DFT results

rVV10 run on monoclinic NbCl₃Br [C2/m], neutral Brᵢ, 30-atom supercell finished: calculated largest energy gap near the Fermi level = 0.502 eV, calculated gap between the highest occupied and lowest unoccupied levels = 0.502 eV
PET-OMat-S+D3(BJ) (machine-learned potential) run on monoclinic Hf₂PtSe₄TeS [Cm] finished: volume per atom = 23.2 Å³/atom
rVV10 run on LuAlNb2O8 [P1], neutral O vacancy (site 8 of 8), 36-atom cell finished: calculated largest energy gap near the Fermi level = 2.357 eV, calculated gap between the highest occupied and lowest unoccupied levels = 0.963 eV
SOGGA run on rhombohedral CdHgO₂(112̄0) slab [R3̄m], d_slab = 3.5 Å finished: ionization energy = 5.77 eV
HSE06 run on PdCuIn4 [I422] finished: near-Fermi-level density of states (DOS, window half-width ≈ 0.4 eV) = 0.342 states/eV per atom
r2SCAN run on orthorhombic Cu₅Zn₆ [Immm] finished: lattice parameter a = 4.014 Å, unit cell dimension b = 6.011 Å, lattice parameter c = 11.88 Å, crystal density = 8.226 g/cm³, mean NN distance = 2.490 Å, shortest interatomic distance = 2.451 Å
r2SCAN run on rhombohedral In₆PAs₅ [R3] finished: enthalpy of formation = -0.38 eV/atom
PBEsol run on tetragonal HfTiNi₂Cu₂Ga₂ [P4̄m2], neutral V(Cu), relative to the pure elements, supercell of 32 atoms finished: E_f = 0.18 eV